DFT results

Pb3Ta2O8 (R-3m); MACE-MPA-0 (machine-learned potential); volume: 17 Å3/atom
Ca2Au (Cmce), +1% strain along [100], no Poisson relaxation; DFT-PBEsol; density of states within about 0.2 eV of the Fermi energy: 0.788 states/eV per atom; total energy per atom referenced to zero strain: 0.367 meV atom⁻¹; σ_uniaxial (tensile > 0): 0.430 GPa
CuAl2-type Ta2Ni, -2% biaxial strain parallel to (100); DFT-r2SCAN; density of states within about 0.2 eV of the Fermi energy: 0.836 states/eV per atom; total energy per atom referenced to zero strain: 14.99 meV atom⁻¹; mean in-plane normal stress in the tension-positive convention: -7.987 GPa
TaCuGe (P6_3/mmc); SOGGA; density of states within about 0.2 eV of the Fermi energy: 0.675 states/eV per atom
AgCu2Zn4 (I4/mmm); DFT (LDA); calculated band gap: 0.0 eV
D022 TaNi3, -3.6% biaxial strain parallel to (001); EAM (force field); lowest optical-branch frequency at the BZ center (negative for an imaginary mode): 118.6 1/cm
ordered In0.5Ga0.5Se0.5Te0.5 (P3m1), (0001) biaxial strain, ε∥ = -1.5%, ε⊥ = 0; rVV10 (remark: without LO-TO splitting); highest Γ-point phonon frequency: 243 1/cm
AuSn2 (Fm-3m); DFT (LDA) (remark: doubtful); average Fermi velocity: 9.598 10⁵ m/s